DFT results

amorphous InGaZnO4 of low density (4.75 g/cm³), O atom (bonded to 1 In, 1 Ga and 2 Zn; 2.61 Å from the defect) at an O vacancy (charge +2; the missing O was bonded to 1 In, 1 Ga and 2 Zn; nearest metals Zn at 2.0 Å, Ga at 2.1 Å, Zn at 2.1 Å, In at 2.9 Å and Zn at 3.1 Å) | r²SCAN (remark: such values missed their lab check; a learned potential made the glass) | C_Q(¹⁷O) 2.92 MHz | asymmetry η_Q of the quadrupole coupling tensor 0.39
a-InGaZnO (In:Ga:Zn = 2:1:2), O atom (bonded to 2 In and 1 Ga; to 2 In, 1 Ga and 1 Zn without the defect; 2.99 Å from the defect) at an O vacancy (charge +2; the missing O was bonded to 3 In; nearest metals In at 2.5 Å, In at 2.5 Å, In at 2.5 Å, In at 3.3 Å and Zn at 3.4 Å) | HSE06 on r²SCAN geometries (remark: such values missed their lab check; a learned potential made the glass; includes a lasting rearrangement of the glass) | C_Q(¹⁷O) 4.61 MHz
a-InGaZnO (In:Ga:Zn = 3:1:2), O atom (bonded to 2 In and 2 Zn; 2.68 Å from the defect) at interstitial H (charge +1; as a hydroxyl; nearest metals Zn at 2.3 Å, Zn at 2.3 Å, Zn at 2.5 Å, In at 2.6 Å and In at 2.7 Å) | LAK on r²SCAN geometries (remark: such values missed their lab check; a learned potential made the glass; the sign means little, as η is near 1) | C_Q(¹⁷O) -1.79 MHz
In₂O₃ in the amorphous state, O atom (bonded to 3 In; 3.45 Å from the defect) at an O vacancy holding two H (charge +2; as one H on metal and a hydroxyl; the missing O was bonded to 4 In; nearest metals In at 2.1 Å, In at 2.5 Å, In at 2.8 Å, In at 2.9 Å and In at 3.5 Å) | r²SCAN (remark: such values missed their lab check; a learned potential made the glass) | C_Q(¹⁷O) 4.87 MHz | asymmetry η_Q of the quadrupole coupling tensor 0.36
a-InGaZnO (In:Ga:Zn = 2:1:3), O atom (bonded to 3 In and 1 Zn at 2.01 to 2.23 Å), defect-free, quenched sample 1 | HSE06 on r²SCAN geometries (remark: such values missed their lab check; a learned potential made the glass) | C_Q(¹⁷O) -1.10 MHz
amorphous Ga-Zn oxide (Ga:Zn = 1:5), O atom (bonded to 4 Zn at 1.96 to 2.10 Å), defect-free, quenched sample 2 | HSE06 on r²SCAN geometries (remark: such values missed their lab check; a learned potential made the glass) | C_Q(¹⁷O) 5.36 MHz
a-InGaZnO (In:Ga:Zn = 3:1:1), O atom (bonded to 3 In and 1 Ga at 1.98 to 2.18 Å), defect-free, quenched sample 4 | HSE06 on r²SCAN geometries (remark: such values missed their lab check; a learned potential made the glass) | C_Q(¹⁷O) 1.79 MHz
a-InGaZnO (In:Ga:Zn = 10:1:1), O atom (bonded to 4 In; 2.65 Å from the defect) at interstitial H (charge -1; as H on metal; nearest metals In at 1.8 Å, In at 2.0 Å, Ga at 3.2 Å, In at 3.3 Å and Zn at 3.5 Å) | LAK on r²SCAN geometries (remark: such values missed their lab check; a learned potential made the glass; usually not the lowest form at this charge) | C_Q(¹⁷O) 3.11 MHz
amorphous gallium zinc oxide with an atomic Ga:Zn ratio of 2:1, O atom (bonded to 3 Ga at 1.83 to 1.90 Å), defect-free, quenched sample 1 | LAK on r²SCAN geometries (remark: such values missed their lab check; a learned potential made the glass) | C_Q(¹⁷O) 5.67 MHz
amorphous indium gallium oxide with an atomic In:Ga ratio of 1:1, O atom (bonded to 2 In and 1 Ga at 1.86 to 2.24 Å), defect-free, quenched sample 3 | LAK on r²SCAN geometries (remark: such values missed their lab check; a learned potential made the glass) | C_Q(¹⁷O) 5.29 MHz
amorphous In-Ga-Zn oxide (In:Ga:Zn = 2:2:1), O atom (bonded to 1 In and 2 Ga; 3.45 Å from the defect) at interstitial H (charge +1; as a hydroxyl; nearest metals Ga at 2.3 Å, Ga at 2.3 Å, Zn at 2.4 Å, Zn at 2.5 Å and In at 2.6 Å) | LAK on r²SCAN geometries (remark: such values missed their lab check; a learned potential made the glass; includes a lasting rearrangement of the glass) | C_Q(¹⁷O) 5.37 MHz
amorphous indium zinc oxide with an atomic In:Zn ratio of 1:5, O atom (bonded to 2 In and 2 Zn; 2.71 Å from the defect) at interstitial H (charge -1; as a hydroxyl; nearest metals Zn at 2.3 Å, Zn at 2.4 Å, Zn at 2.4 Å, Zn at 2.5 Å and In at 2.8 Å) | r²SCAN (remark: such values missed their lab check; a learned potential made the glass; it may ionize in a larger cell; metals trap two of the electrons, and in HSE06 such forms are almost never as stable as charge +1) | C_Q(¹⁷O) -1.83 MHz | asymmetry η_Q of the quadrupole coupling tensor 0.63
amorphous indium zinc oxide with an atomic In:Zn ratio of 1:3, O atom (bonded to 1 In and 3 Zn; 3.82 Å from the defect) at an O vacancy holding one H (charge -1; as H on metal; the missing O was bonded to 1 In and 3 Zn; nearest metals Zn at 2.0 Å, Zn at 2.1 Å, Zn at 2.4 Å, In at 2.5 Å and Zn at 3.1 Å) | HSE06 on r²SCAN geometries (remark: such values missed their lab check; a learned potential made the glass; it may ionize in a larger cell; metals trap two of the electrons, and in HSE06 such forms are almost never as stable as charge +1; includes a lasting rearrangement of the glass) | C_Q(¹⁷O) 1.49 MHz
amorphous indium gallium oxide with an atomic In:Ga ratio of 2:1, O atom (bonded to 3 In and 1 Ga; to 4 In without the defect; 3.58 Å from the defect) at interstitial H (charge +1; as a hydroxyl; nearest metals Ga at 2.5 Å, Ga at 2.6 Å, In at 2.7 Å, In at 2.8 Å and In at 2.9 Å) | LAK on r²SCAN geometries (remark: such values missed their lab check; a learned potential made the glass) | C_Q(¹⁷O) -2.02 MHz
Ga₂O₃ in the amorphous state, O atom (bonded to 3 Ga; 2.64 Å from the defect) at interstitial H (charge -1; as H on metal; nearest metals Ga at 1.5 Å, Ga at 3.0 Å, Ga at 3.1 Å, Ga at 3.1 Å and Ga at 3.2 Å) | r²SCAN (remark: such values missed their lab check; a learned potential made the glass; usually not the lowest form at this charge) | C_Q(¹⁷O) 6.32 MHz | asymmetry η_Q of the quadrupole coupling tensor 0.29
amorphous In-Ga-Zn oxide (In:Ga:Zn = 1:1:2), O atom (bonded to 2 Ga and 1 Zn at 1.84 to 1.92 Å), defect-free, quenched sample 2 | LAK on r²SCAN geometries (remark: such values missed their lab check; a learned potential made the glass) | C_Q(¹⁷O) 3.34 MHz